{"formula": "uncovered (0001) face of ruthenium", "case": "S atom (in C4H9S; bonded to C, and to 3 Ru of the surface) of reacted BuSH (split into C4H9S (on Ru) and H (on Ru)), coverage 0.99 per nm²", "xc": "RPBE ΔSCF on r²SCAN+rVV10 geometries", "remark": "its lab check passed, but had no case like this; other products may be lower", "S 2p3/2 core-electron binding energy (CEBE) from E_F on a scale anchored to one measured line [eV]": 162.80}